PBEsol at r²SCAN's lattice gives the point defect Be_Al in aluminum arsenide (AlAs) (tetrahedral T_d center with net charge -1) a mean distance from Be to 4 As neighbours (for the defect's Be, 64-site cell, one k-point) of 2.291 Å.